With HSE06 on r²SCAN geometries, we obtain for an O atom (bonded to 2 In, 1 Ga and 1 Zn; 3.50 Å from the defect) at an O vacancy (charge 0; the missing O was bonded to 2 In and 1 Ga; nearest metals In at 1.5 Å, In at 2.0 Å, Ga at 2.9 Å, Ga at 3.2 Å and In at 3.2 Å) in amorphous InGaZnO4 of low density (5.53 g/cm³) (remark: such values missed their lab check; a learned potential made the glass; the sign means little, as η is near 1) a quadrupole coupling C_Q of ¹⁷O of 3.07 MHz.